## isolated Zr atom on a suspended pristine 1H-MoTe₂ monolayer
HSE06+rVV10 on r²SCAN+rVV10 geometries results
remark: the same calculation in r2SCAN+rVV10 missed its lab check
Eb at the lowest-energy site, relative to the free atom (positive = bound): 6.34 eV

## an adlayer of CN on Co(0001), 0.85 nm² cell
rev-vdW-DF2 results
remark: not checked against measurements; at best metastable in rev-vdW-DF2
adlayer formation energy per adsorbate at 10.6 nm⁻², from CH₄(g), NH₃(g) and H₂(g): 2.77 eV
adlayer formation energy per adsorbate at 11.8 nm⁻², from CH₄(g), NH₃(g) and H₂(g): 2.95 eV

## (100) silicon with a 2×1 dimer reconstruction and every dimer atom singly F-terminated, etch step (*Si)2(*SiF)SiF + HF(g) → (*Si)(*SiF)SiF2 + *SiH (HF breaking the Si-Si back bond; biaxially strained by -2%), 1.14 nm² cell
rev-vdW-DF2//r²SCAN+rVV10 results
remark: not checked against measurements
initial-state adsorption energy Ead (negative for binding): -0.34 eV
relative energy of the product (separated reactants = 0): -0.60 eV

## decomposition of adsorbed Al(CH₂CHCH₂)(C₂H₅)₂ to adsorbed Al(CH₂CHCH₂)(C₂H₅) and adsorbed C₂H₅ on Al/Ir-terminated IrAl(110)
harmonic transition-state theory on RPBE//rev-vdW-DF2 results
log10 of the forward rate constant in s⁻¹ at 200 °C: 12.0
log10 of the forward rate constant in s⁻¹ at 300 °C: 12.2
log10 of the forward rate constant in s⁻¹ at 400 °C: 12.3
common logarithm of the rate constant of the back reaction in s⁻¹ per site, at 300 °C and unit coverages: 6.8
log10 of the reactive sticking probability at 300 °C: 0.0

## θ-Al₂O₃, aluminum–oxygen divacancy (VAl–VO), charge 0, spin 1/2, on the Al site with 4 O at a mean 1.77 Å and the O site with 3 Al at a mean 1.83 Å, about Cs symmetry, nucleus: O with 2 Al at 1.89 Å, with the most spin
PBEsol on HSE06 geometries results
¹⁷O hyperfine coupling (Axx + Ayy + Azz)/3: -30.1 MHz
¹⁷O anisotropic hfi parameter (A∥ − a)/2: -106 MHz
¹⁷O nuclear quadrupole coupling e²Qq/h: -11.6 MHz
Voronoi spin population of the atom: 0.717 electrons

## the fcc Cu(001) / bcc Mo(001) junction, listed from the bottom up, matched at 8:5 surface cells, strained by up to 0.8%, each crystal's close-packed rows turned from the last one's by 18°
LAK + Landauer transport results
remark: the same calculation in r2SCAN missed its lab check; an idealized interface
specific resistance (resistance × area): 1.06 fΩ m²
mean electron reflectivity seen from the lower Cu: 53.4 %
1 − T̄ for electrons incident from the upper Mo (T̄ = mean transmission probability): 56.7 %
area-normalized Landauer conductance: 0.5187 ×10¹⁵ S/m²

## amorphous InGaZnO4 of low density (5.24 g/cm³), In atom (with a share of the trapped electrons; neighbours O at 2.12, 2.27 and 2.35 Å; nearest metal Zn at 3.06 Å; 4.08 Å from the defect) at interstitial H (charge -1; as a hydroxyl; nearest metals Ga at 2.4 Å, Zn at 2.8 Å, In at 2.9 Å, Ga at 3.0 Å and Ga at 3.2 Å)
r2SCAN results
remark: a learned potential made the glass; it may ionize in a larger cell; metals trap two of the electrons, and in HSE06 such forms are almost never as stable as charge +1; includes a lasting rearrangement of the glass
ns(defect) − ns(no defect) within the same atom's sphere: 0.28

## lone hydrogen adatom on monolayer WSe₂
r²SCAN+rVV10 results
distance to the closest Se atom at the transition state for the easiest surface hop: 1.76 Å
vertical distance above the clean surface's outermost atom at the saddle of the minimum-barrier hop: -0.30 Å
Bader charge at the transition state of the lowest-barrier hop: -0.07 e
size of the adatom's Hirshfeld spin moment at the activated state of the easiest hop: 0.02 Bohr magnetons

## amorphous indium-zinc oxide (1:3 In:Zn), 12 O atoms (those within 4 Å of the defect) at an O vacancy (charge +2; the missing O was bonded to 4 Zn; nearest metals Zn at 2.4 Å, Zn at 2.5 Å, Zn at 2.6 Å, Zn at 2.6 Å and Zn at 3.3 Å)
r2SCAN results
remark: not checked against measurements; a learned potential made the glass; includes a lasting rearrangement of the glass; without the cell's charged background, about 0.2 eV higher per unit of positive charge
average initial-state O 1s BE shift vs. the same atoms in the defect-free cell: -0.05 eV

## electron-impact cracking of AsOCl₃ gas to AsOCl₂⁺ + Cl + 2e⁻
PBE0-D3(BJ)//ωB97X-D3(BJ) results
remark: not checked against measurements
0 K thermochemical threshold energy: 12.45 eV

## amorphous multicomponent oxide with In, Ga and Zn cations in a mole ratio of 2:1:1, metal with a share of the trapped electrons at an O vacancy (charge 0)
LAK ΔSCF on r²SCAN geometries results
remark: not checked against measurements; a learned potential made the glass; some sites may ionize in a larger cell; some sites include a lasting rearrangement of the glass
In 3d XPS binding-energy shift from the element's average in the defect-free film (mean over the 8 sites 5-fold coordinated by O): -0.43 eV

## adsorbate-free W(110), one impact of a neutral 5 eV F atom, incident along the normal, aimed at a point 0.1 Å from the highest W atom, on a line that passes 0.10 Å from W at the top and 1.48 Å from W 2.1 Å below the top, slab at 0 K, at the moment of the greatest force on the projectile
RPBE on r²SCAN geometries results
remark: not checked against measurements; one trajectory, not a mean
PE vs. resting slab + distant projectile: 5.36 eV

## methylated amorphous SiO₂ as a model for SiOCH, with 2.8 Si–CH₃ nm⁻² and 1.4 OH nm⁻², dicarbonyl(cyclopentadienyl)(ethyl)ruthenium adsorbed on a full inhibitor layer of (dimethylamino)trimethylsilane (bound by SiMe3(NMe2) + H* → SiC3H9* + C2H7N; 0.7 per nm²), 1.45 nm² cell
rev-vdW-DF2//r²SCAN+rVV10 results
remark: not checked against measurements; one patch of a glass that a learned potential made; the slab may have a lower form
adsorption energy for molecular (undissociated) adsorption, negative if favourable: -0.57 eV

## gas-phase reaction CH3CHNH → CH3CHN + H
ωB97M-V//PBE0-D3(BJ) results
heat of reaction, ΔH, at 298 K: 375.2 kJ/mol

## 2H-WS₂ (P63/mmc) substitutionally doped with arsenic to 5.7×10²⁰ cm⁻³ (1.56% of the sulfur sites), bulk layered crystal, periodic array of neutral dopants, at the undoped r2SCAN+rVV10 lattice, no spin-orbit coupling
HSE06 on r²SCAN+rVV10 geometries results
remark: not checked against measurements
energy of the conduction valley at 0.25 of the way from K to H relative to the band edge (undoped host): 0.119 eV
change on doping in the energy of the conduction valley at 0.25 of the way from K to H relative to the band edge: 0.013 eV

## clean InP(001)-2×4 with mixed dimers, reaction PH2C(CH3)3(g) → PHC(CH3)3* + H* (dissociative adsorption; PHC(CH3)3 goes to the In atom and H to the P atom) at the two atoms of one dimer (bare In and bare P), 2.77 nm² cell
r²SCAN+rVV10 results
ΔZPE‡ (transition state minus adsorbed state): -0.12 eV
zero-point vibrational energy (ZPVE) correction to the TS energy, relative to the separated reactants: -0.10 eV
zero-point vibrational contribution to ΔE_ads in the pre-reaction state: 0.02 eV
zero-point energy correction to the reaction energy from the separated reactants to the product: -0.02 eV